Simulation summary

We ran DFT-r2SCAN on an extra C atom in amorphous Ta2N (in one cell, at the most stable site, with nearby atoms Ta 2.12, Ta 2.16, Ta 2.18, Ta 2.20, Ta 2.27, Ta 2.42 Å away) (remark: a learned potential made the glass) and found that its QTAIM charge on C is -1.86 e, its approximate volume change per added C atom is 3.7 Å³ and its greatest distance moved by a host atom (one of the tantalum atoms) is 0.20 Å. We ran r2SCAN ΔSCF on r2SCAN+rVV10 geometries on an O atom (in CH3O3S; bonded to S, and to 2 La of the surface; accepting an H bond from O) of the adsorbed product of the step OH* + MeSO3H → O3SMe* + H2O on hexagonal La2O3(0001) hydroxylated to 10.0 OH groups/nm² (surface concentration Γ = 0.83 nm⁻²) (remark: not checked against measurements; one of several forms of this termination; the surface is metastable, as it has a lower form; the product may have lower forms) and found that its initial-state part of the O 1s shift (relative to O bonded to S in gaseous MeSO3H) is -0.57 eV.